DFT results

| formula | space group | method | electron mass in the lightest direction [m_e] | electron mass in the heaviest direction [m_e] | electron density of states mass [m_e] | effective density of conduction states at 300 K [per cm³] | hole mass [m_e] | hole mass in the lightest direction [m_e] |
|---|---|---|---|---|---|---|---|---|
| Ag6GeO4(SO4) | I4_1/amd, #141 | HSE06+SOC | 0.49 | 0.69 | 0.60 | 1.2e+19 | 1.3 | 1.1 |